Computed values

- bare TiN(100), reaction [C5H9O2]* + MoCl5 → Cl* + [C5H9O2]MoCl4* at a full inhibitor layer of pivalic acid (bound by tBuCOOH → C5H9O2* + ½ H2; 3.9 per nm²), less one molecule per cell,, 1.78 nm² cell: r²SCAN+rVV10 (remark: not checked against measurements; from a constrained structure, not a true saddle; the adsorbed precursor is ionized, so this holds only at about one per cell) activation energy Ea referenced to the adsorbed state 2.44 eV
- otherwise H-covered Si(001)-2×1, reaction GeCl4(g) → GeCl3* + Cl* (dissociative adsorption) at the two atoms of one dimer (bare Si and bare Si), 2.36 nm² cell: r²SCAN+rVV10 (remark: this method missed its lab check on barriers) Ea (relative to the adsorbed state) 0.21 eV, ETS − E(separated reactants) -0.20 eV, activation energy for the back reaction 3.11 eV, overall energy barrier (largest rise from any state to a later one) 0.21 eV
- OH-terminated α-Al₂O₃(0001) with a bridging-OH coverage of 15.3 per nm², reaction O-H* + RuCp2 → O-Ru(C5H5)* + CpH (first ligand exchange), 1.37 nm² cell: RPBE//r²SCAN+rVV10 (remark: r2SCAN+rVV10 missed its lab check on barriers; a lower path may exist) Ea (relative to the adsorbed state) 3.89 eV, ETS − E(separated reactants) 4.15 eV, activation energy of the reverse reaction starting from the adsorbed products 0.22 eV
- otherwise hydrogen-covered silicon (001)-(2×1) surface, reaction Ge2H5* → GeH* + GeH4(g) (elimination from an adsorbed fragment; the group's GeH3 leaves with one of its own H atoms) at the two atoms of one dimer (Ge-Ge2H5 and Ge-H), 2.36 nm² cell: rev-vdW-DF2//r²SCAN+rVV10 (remark: not checked against measurements; the saddle covers only part of the step) Ea (relative to the path's starting point) 1.36 eV, reverse reaction barrier measured from an intermediate 0.18 eV, overall activation energy, largest rise from any state to a later one, with desorption included 1.41 eV
- non-crystalline SiO₂ with 4.1 surface OH per nm², reaction O-H* + O-Hf(NEt2)3* → (O)2Hf(NEt2)2* + HNEt2 (later ligand exchange; following O-H* + Hf(NEt2)4 → O-Hf(NEt2)3* + HNEt2; the grafted Hf is bonded to one O of the surface), 1.45 nm² cell: HSE06-D3(BJ)//r²SCAN+rVV10 (remark: r2SCAN+rVV10 missed its lab check on barriers; may be largely strain; one patch of a glass that a learned potential made) ΔE‡ 0.21 eV, activation energy of the reverse reaction starting from the adsorbed products 0.78 eV, overall activation energy, largest rise from any state to a later one, with desorption included 0.55 eV
- (0001) surface of β-Si₃N₄ covered by 6.0 NH₂ and 6.0 NH per nm², reaction N-MoF5* + N2H4 → N-MoF4(NHNH2)* + HF (co-reactant's ligand exchange; following N-H* + MoF6 → N-MoF5* + HF; the grafted Mo is bonded to one N of the surface; one surface proton has also moved), 1.50 nm² cell: r²SCAN+rVV10 (remark: this method missed its lab check on barriers; a higher saddle may lie on the way; the saddle covers only a later part of the step) Ea (relative to the adsorbed state) 0.63 eV, ETS − E(separated reactants) -0.22 eV, activation energy of the reverse reaction starting from the adsorbed products 0.46 eV, overall activation energy, largest rise from any state to a later one, with desorption included 0.96 eV
- non-crystalline InGaZnO₄ with 6.9 surface OH per nm², reaction O-GaMe2* + H2O → O-GaMe(OH)* + CH4 (co-reactant's ligand exchange; following O-H* + GaMe3 → O-GaMe2* + CH4; the grafted Ga is bonded to two O of the surface), 1.16 nm² cell: rev-vdW-DF2//r²SCAN+rVV10 (remark: r2SCAN+rVV10 missed its lab check on barriers; a lower path may exist; one patch of a glass that a learned potential made; other bonds change too; the barrier may be largely the molecule's release from another site) Ea (relative to the adsorbed state) 1.39 eV, ETS − E(separated reactants) 0.54 eV, activation energy of the reverse reaction starting from the adsorbed products 1.42 eV
- native-oxide model for ruthenium consisting of a disordered RuO₂ layer on Ru(0001) with 3.8 OH per square nanometre, reaction O-H* + MoOCl4 → O-MoOCl3* + HCl, 1.57 nm² cell: RPBE//r²SCAN+rVV10 (remark: r2SCAN+rVV10 missed its lab check on barriers; includes a rearrangement of the surface; its electronic state is in doubt; one patch of a glass that a learned potential made; other bonds change too) activation energy Ea referenced to the adsorbed state 0.84 eV
- bare Mo(110), reaction [C6H5N]H* + MoO2Cl2 → [C6H5N]MoO2Cl* + HCl at a full inhibitor layer of aniline (bound by aniline → C6H6N* + ½ H2; 2.6 per nm²), 1.54 nm² cell: r²SCAN+rVV10 (remark: not checked against measurements; the adsorbed precursor is ionized, so this holds only at about one per cell) activation energy Ea referenced to the adsorbed state 1.60 eV
- clean GaN(10-10), etch step *GaCl + Cl2(g) → *GaCl-Cl + Cl (on 1 N) (Cl2 splitting its Cl-Cl bond; once the site has reacted with 1 Cl2), 0.99 nm² cell: ωB97M-V//r²SCAN+rVV10 (remark: not checked against measurements; a barrierless path may exist; a higher saddle may lie on the way; a lower path may exist; the saddle covers only a later part of the step) activation barrier from the start of the path 0.60 eV, ETS − E_separated reactants -2.36 eV
- vitreous Ga₂O₃, reaction Ga-O + H2O → Ga-OH + H-O of one molecule with one Ga-O bond, at one 1.89 Å bond picked for a low transition state, with the attacked Ga bonded to 5 O, and the leaving O to 3 Ga at angles of 103° and 118° to the bond: rev-vdW-DF2 on r²SCAN+rVV10 geometries (remark: barely checked against measurements; a learned potential made the glass; other bonds change too; probably about 0.2 eV too low, to judge by coupled cluster on molecules; the search is unsure in glasses with a metal; next to no barrier is left with zero-point energy) Ea (from the molecule's lowest state next to the bond) -0.01 eV
- Re(0001) bearing 3.8 terrace Cl per nm², etch step *ReCl4 + *Cl → ReCl5(g) (the Re is an adatom, and takes Cl from the terrace), 1.05 nm² cell: rev-vdW-DF2//r²SCAN+rVV10 (remark: not checked against measurements; a higher saddle may lie on the way) kinetic barrier 0.60 eV, Ea,rev (from the adsorbed products) 0.20 eV
- a-HfO₂ with an areal fluorine density of 6.7×10¹⁴ cm⁻², ligand transfer F* + AlCl(CH3)2 → Cl* + AlF(CH3)2, which hands Cl to a top Hf atom (originally bonded to 5 F and 1 O), 1.19 nm² cell: rev-vdW-DF2//r²SCAN+rVV10 (remark: r2SCAN+rVV10 missed its lab check on barriers; a higher saddle may lie on the way; a lower path may exist; one patch of a glass that a learned potential made; the barrier may be largely the molecule's release from another site; the surface is metastable, as it has a lower form) activation energy Ea, referenced to the adsorbed state 0.76 eV, ETS − E_separated reactants -0.86 eV, Ea,rev (from the adsorbed products) 0.71 eV, overall energy barrier, desorption included (largest energy rise from any state to any later state) 1.65 eV
- H-covered Ge₀.₈₇₅Sn₀.₁₂₅(001)-(2×1) under −1.9% epitaxial strain, commensurate with Ge, reaction H* + H* → H2(g) (recombinative desorption) at the two atoms of one dimer (Ge-H and Ge-H), 2.56 nm² cell: r²SCAN+rVV10 (remark: this method missed its lab check on barriers; one random arrangement of the alloy) ΔE‡ 2.07 eV, activation energy of the reverse reaction starting from the adsorbed products 0.84 eV
- H-passivated AlN(0001), except at the reaction site, reaction Mg(C5H5)2(g) + NH2* → NH(MgC5H5)* + C5H6(g) (exchange with a surface group; the two bonds swap partners) at a surface Al atom, H on three top atoms in four, a neighbouring Al bears H, 1.00 nm² cell: r²SCAN+rVV10 (remark: not checked against measurements; the surface rearranged as it relaxed) forward barrier from an intermediate state 1.81 eV, ETS − E(separated reactants) 0.30 eV, reverse reaction barrier measured from an intermediate 1.49 eV
- O-precovered Ru(0001) (θ = 0.25 ML, hcp hollows, 2×2 structure), reaction SiMe3(NMe2) → C5H14NSi* + H* (by C-H scission, on the surface's metal atoms; SiMe3(NMe2) = (dimethylamino)trimethylsilane), 1.01 nm² cell: r²SCAN+rVV10 (remark: this method missed its lab check on barriers) activation energy Ea referenced to the adsorbed state 0.51 eV, energy of the transition state with respect to the separated reactants -0.70 eV
- amorphous ZrO2, reaction Zr-O + H2 → Zr-H + H-O of one molecule with one Zr-O bond, at the bond with the lowest transition state found: r²SCAN+rVV10 (remark: barely checked against measurements; a learned potential made the glass; probably about 0.2 eV too low, to judge by coupled cluster on molecules; the search is unsure in glasses with a metal; the attacked bond doesn't fully break; a higher saddle may lie on the way) Ea (from the molecule's lowest state next to the bond) 0.37 eV
- clean (110) surface of GaP, reaction Al(CH3)3(g) → Al(CH3)2* + CH3* (dissociative adsorption; Al(CH3)2 goes to the P atom and CH3 to the Ga atom) at two bonded surface atoms (bare Ga and bare P), 1.25 nm² cell: HSE06-D3(BJ)//r²SCAN+rVV10 (remark: r2SCAN+rVV10 missed its lab check on barriers) forward barrier from the adsorbed state 0.06 eV, barrier height measured from the separated reactants -1.42 eV, backward energy barrier 0.31 eV, overall energy barrier (largest rise from any state to a subsequent one) 0.06 eV
- non-crystalline SiBCN with 8 atom % H (represented by Si₂₈B₂₄N₅₄C₈H₁₀), reaction B-C + NH3 → B-NH2 + H-C of one molecule with one B-C bond, at one 1.62 Å bond picked as typical, with the attacked B bonded to 2 N and 1 C, and the leaving C to 3 B and 1 Si at angles of 104°, 113° and 133° to the bond: PBE0-D3(BJ) on r²SCAN+rVV10 geometries (remark: barely checked against measurements; the glass is a bond-switching model; other bonds change too; this glass's gap and easiest reactions may be those of defects; probably about 0.2 eV too low, to judge by coupled cluster on molecules; includes the molecule's move from another atom, where it may react more easily) Ea (from the molecule's lowest state next to the bond) 3.06 eV
- 4H-SiC(0001), with one OH on each top Si atom, reaction O-H* + Hf(NMe2)4 → O-Hf(NMe2)3* + HNMe2 (first ligand exchange), 0.98 nm² cell: rev-vdW-DF2//r²SCAN+rVV10 (remark: r2SCAN+rVV10 missed its lab check on barriers; a barrierless path may exist; a lower path may exist; on the hexagonally stacked one of this polytype's two terraces) Ea (relative to the adsorbed state) 0.18 eV, ETS − E(separated reactants) -0.50 eV
- adsorbate-free Si₀.₂₅Ge₀.₇₅(001)-(2×1) with its in-plane lattice constrained to that of Si (−3.0%), reaction SiH3CH3(g) → SiH2CH3* + H* (dissociative adsorption) at the two atoms of one dimer (bare Si and bare Si), 2.36 nm² cell: HSE06-D3(BJ)//r²SCAN+rVV10 (remark: r2SCAN+rVV10 missed its lab check on barriers; one random arrangement of the alloy) Ea (relative to the adsorbed state) 0.35 eV, ETS − E(separated reactants) -0.28 eV, activation energy for the back reaction 2.05 eV, overall energy barrier (largest rise from any state to a later one) 0.35 eV
- clean Si(001)-2×1, strained by −3.0% in its plane, reaction S (adatom) + Si (top layer) → S (top layer) + Si (adatom) (an adatom's exchange into the top layer), 2.22 nm² cell: rev-vdW-DF2//r²SCAN+rVV10 (remark: not checked against measurements) ΔE‡ 1.32 eV, activation energy for the back reaction 0.81 eV, overall energy barrier (largest rise from any state to a later one) 1.41 eV
- bare W(110) slab, reaction Mo(PhEt)2 → C16H19Mo* + H* (by C-H scission; Mo(PhEt)2 = bis(ethylbenzene)molybdenum) at a full inhibitor layer of pyridine (bound by pyridine → C5H4N* + ½ H2; 4.7 per nm²), less one molecule per cell,, 1.48 nm² cell: rev-vdW-DF2//r²SCAN+rVV10 (remark: not checked against measurements; a spectator ligand has slipped on or left its metal; other bonds change too; the inhibitors move aside, over an unknown barrier) activation energy Ea referenced to the adsorbed state 1.36 eV